formula & symmetry & system & theory & remark & electron work function [eV] \\
\hline
V$_{2}$MnPd$_{8}$ & No. 12 & (100) face, 13.2 Å film & PBEsol & doubtful & 4.21 \\